r²SCAN+rVV10 gives the (111) surface of CsTcO4 (Pbcn) an ionisation energy of 7.9 eV. r²SCAN predicts that the hexagonal Ir$_2$BaO$_6$ (0001) surface (P6$_3$/mcm) has an ionisation energy of 2.8 eV. r²SCAN+rVV10 predicts that the orthorhombic AlGaSe$_3$ (001) surface (Pnma) has an ionisation energy of 6.1 eV. r²SCAN+rVV10 predicts that the tetragonal VNiKS$_4$ (001) surface (P4$_2$/mnm) (no spin) has an ionisation energy of 4.0 eV. r²SCAN+rVV10 gives the (001) surface of CsLaTe4 (P4/nbm) an ionisation energy of 1.7 eV. r²SCAN gives the monoclinic La$_2$O$_3$ (20$\bar{1}$) surface (C2/m) an ionisation energy of 5.1 eV. GGA-PBEsol gives the monoclinic V$_3$In$_2$MgAgO$_{12}$ (110) surface (C2/c) an ionisation energy of 6.4 eV. r²SCAN predicts that the monoclinic RuLa$_2$LiO$_6$ (011) surface (P2$_1$/c) has an ionisation energy of 4.4 eV.